Calculations on Ba2CdH6 in I4/mmm, #139 with DD-RSH-CAM yield a calculated width of the largest electronic gap close to EF of 2.752 eV and a calculated gap between the highest occupied and lowest unoccupied levels of 2.752 eV.
Calculations on the PbSnSTe(110) surface in P21/m, #11 (film thickness 11.0 Å) with HSE yield a mean distance to the closest neighbouring atom of 2.781 Å, a slab thickness d between the centres of the outermost atoms of 10.42 Å and a minimum distance between any two atoms of 2.559 Å.
With r²SCAN, we obtain for the (100) surface of NaNpCO5 in Pmn21 (4.9 Å film) a magnetization M of 0.25 Bohr magnetons per atom.
Calculations on the (10-10) surface of Sr6SiSn2 in P-62m (14.9 Å film) with r2SCAN+D3(BJ)+SOC (remark: doubtful: it includes the strain energy of another functional's geometry) yield a surface energy of 0.73 J/m².
With HSE, we obtain for Zn-site Cu (Cu_Zn) (next to 4 Se) in Zn4SSe3 in P-4m2, #115 (1 out of 16) a calculated width of the largest electronic gap close to EF of 1.986 eV and a calculated gap between the highest occupied and lowest unoccupied levels of 0.000 eV.
With GAM, we obtain for the La2RhPtP2(11-20) surface in P-6m2, #187 (film thickness 6.2 Å) a DOS within ~0.2 eV of EF of 0.746 states/eV per atom.
Calculations on the (110) surface of PbPo in Fm-3m (9.3 Å film) with r²SCAN yield a calculated direct gap Eg,dir of 0.947 eV.
Calculations on the Sr2Ag2ZrS5(010) surface in C2/m, #12 (film thickness 3.9 Å) with TASK yield a valence band maximum below the vacuum level of 6.10 eV.